Calculated properties

At the HISS + transition-state theory with a kT/h prefactor level, a Si dangling bond (backed by three Si, a centre of the Pb family) near the interface of SiO2 on Si0.75Ge0.25(110) strained to Si (0.9 Å into the Si0.75Ge0.25 from interface 1, total charge +1, reaction: Si-H + H in a bond of the channel → bare Si + H2) (remark: one path at one site in one model; the same calculation in HSE06 missed its lab check) shows a log10 of the zero-point-corrected forward rate per second (at 125 °C) of 0.0, a log10 of the zero-point-corrected forward rate per second (at 400 °C) of 5.5, a log10 of the zero-point-corrected reverse rate per second (at 125 °C) of 5.3 and a log10 of the zero-point-corrected reverse rate per second (at 400 °C) of 8.6.
According to RPBE + transition-state theory with a kT/h prefactor, a Si dangling bond (backed by three C) near the interface of nitrided SiO2 on the polar faces of 4H-SiC (0.7 Å into the 4H-SiC from interface 1, the Si face, (0001), of 4H-SiC against nitrided SiO2, total charge 0, reaction: Si-H + H′2 → Si-H′ + HH′) (remark: one path at one site in one model; the same calculation in HSE06 missed its lab check) has a log10 of the zero-point-corrected forward rate per second (at 125 °C) of -15.9, a log10 of the zero-point-corrected forward rate per second (at 400 °C) of -3.9, a log10 of the zero-point-corrected reverse rate per second (at 125 °C) of -16.0 and a log10 of the zero-point-corrected reverse rate per second (at 400 °C) of -3.9.
At the RPBE + transition-state theory with a kT/h prefactor level, a Si dangling bond (backed by three Si, a model of the Pb1 centre) near the interface of SiO2 on a Si(001) substrate (0.6 Å into the Si from interface 2, total charge 0, reaction: Si-H + HF → Si-F + H2) (remark: one path at one site in one model; not checked against measurements) shows a log10 of the zero-point-corrected forward rate per second (at 125 °C) of -3.1 and a log10 of the zero-point-corrected forward rate per second (at 400 °C) of 3.7.
At the HSE06 + transition-state theory with a kT/h prefactor level, oxygen vacancy near the a-SiO2/a-InGaZnO4 interface (2.2 Å into the amorphous InGaZnO4 from interface 2, total charge 0, reaction: the O vacancy + H2 → 2 H on its cations) (remark: one path at one site in one model; not checked against measurements) shows a log10 of the zero-point-corrected forward rate per second (at 125 °C) of 2.8 and a log10 of the zero-point-corrected forward rate per second (at 400 °C) of 7.1.